Formula, Theory, Remark, Result
oxygen adlayer formed by exposing Rh(111) to 10 langmuirs of O2 at 450 K, the mean of r²SCAN and BEEF-vdW, -, differential adsorption energy ΔE_diff of the last O adatoms -1.39 eV; average O adsorption energy -1.79 eV
"As for Si in plane 3 (site 1, with 4 Si as neighbours) at a contact of amorphous Ti0.33Si0.67 on Si, sample 4", HSE06+SOC, -, segregation energy E_seg from the bulk -0.77 eV; change in electron Schottky barrier height -0.806 eV
chemisorbed O on 1 ML Ru/Re(0001) after dosing 3 L of O2 at 300 K, kinetic Monte Carlo on the mean of r²SCAN and BEEF-vdW, a saddle wasn't confirmed, surface coverage of O atoms 0.36 ML
a Σ11(332) grain boundary in W with B in hole 2 and N in hole 3 and P for its roomy atom, "r²SCAN (CP2K, on a learned potential's structure, mesh ang: 28, transmission mesh ang: 130)", -, RA 1.696 fΩ m²
"S_Ge at the a-Ti0.50(Si,Ge)0.50/Si0.5Ge0.5 interface (wide sample 3, plane 1, site 7, neighbors: 3 Ti, 2 Ge, 1 Si)", "r²SCAN (our DFT code, on VASP's structure)", -, segregation energy E_seg from the bulk -2.37 eV; change in electron Schottky barrier height -0.067 eV
"In_Si at the a-Ti0.33Si0.67/Si contact (plane 3, site 4, 4 Si neighbours, sample 2)", a tunnelling model on HSE06+SOC, -, log₁₀[ρc/(Ω cm²)] -9.23
"a (10-11) grain boundary in Ru with C in hole 3 and C for its roomy atom, in a 2-fold cell", "r²SCAN (VASP, on a learned potential's structure, cutoff ev: 450, mesh ang: 32, semicore: True)", -, per-defect segregation energy 0.0800 eV; grain boundary formation energy 0.69 J/m2
Σ11(332) grain boundary in W with S at interstitial site 2 and O at interstitial site 3, "LDA (CP2K, on a learned potential's structure)", -, RA 1.666 fΩ m²
oxygen on Ag(111) at +3% strain, "r²SCAN (VASP, free layers: 3, k points: 16, layers: 6)", -, "ΔE_ads(O, θ = 1/4 ML) -0.61 eV; work-function change Δφ at 1/4 monolayer 1.09 eV"
oxygen on a monolayer of Os on Au(111) at -3% strain, the mean of r²SCAN and BEEF-vdW, -, "ΔE_ads(O, θ = 1/4 ML) -3.50 eV; energy change ΔE for reversing the order of the top two layers beneath an oxygen adlayer 1.1 eV atom⁻¹"
a (11-22) grain boundary in Ru with O in hole 3, "r²SCAN (our DFT code, on a learned potential's structure, mesh ang: 32)", -, per-defect segregation energy -0.21 eV; grain boundary formation energy 0.66 J/m2
oxygen on a monolayer of Re on Pd(111), the mean of r²SCAN and BEEF-vdW, -, "ΔE_ads(O, θ = 1/4 ML) -3.65 eV; oxygen adsorption energy for the coverage step from 1/4 to 1/2 ML -3.40 eV; energy change ΔE for reversing the order of the top two layers beneath an oxygen adlayer 0.62 eV atom⁻¹"